{"formula": "Rh3In2Ga intermetallic", "sg": "Cmmm", "xc": "r²SCAN", "remark": "metallic, and in good metals electrons carry most of the heat", "Pugh ratio (K/G)": 2.76, "longitudinal acoustic velocity [km s⁻¹]": 4.97, "transverse elastic wave velocity vt [km s⁻¹]": 2.46, "average sound speed v_avg [km s⁻¹]": 2.76, "Debye characteristic temperature [K]": 329, "κL,min [W/m·K]": 0.88}